Calculated properties

## the reaction HCHO* → HCO* + H* on Ru(0001) precovered with 1.9 chd per nm², 1.59 nm² cell, chd: 1,3-cyclohexadiene
harmonic transition-state theory on optB88-vdW//rev-vdW-DF2 results
remark: the same calculation in rev-vdW-DF2 missed its lab check on clean surfaces' barriers; any barrier to entering the layer is left out
log10(reaction probability per collision from the gas) at 300 °C, site blocking by the layer ignored: 0.0

## elementary step CH3OH* → CH2OH* + H* on the Rh(111) surface precovered by 2.5 Me-amd nm⁻², 1.57 nm² cell, Me-amd: N,N'-dimethylacetamidinate
harmonic transition-state theory on optB88-vdW//rev-vdW-DF2 results
remark: the same calculation in rev-vdW-DF2 missed its lab check on clean surfaces' barriers; any barrier to entering the layer is left out
log10(reaction probability per collision from the gas) at 300 °C, site blocking by the layer ignored: -3.5

## decomposition of N2H4* to NH2NH* + H* on the (321) surface of molybdenum precovered with ethylbenzene at 1.2 molecules per square nanometer, 1.67 nm² cell, PhEt: ethylbenzene
harmonic transition-state theory on r²SCAN+rVV10//rev-vdW-DF2 results
remark: the same calculation in rev-vdW-DF2 missed its lab check on clean surfaces' barriers; any barrier to entering the layer is left out
log10(reaction probability per collision from the gas) at 300 °C, site blocking by the layer ignored: 0.0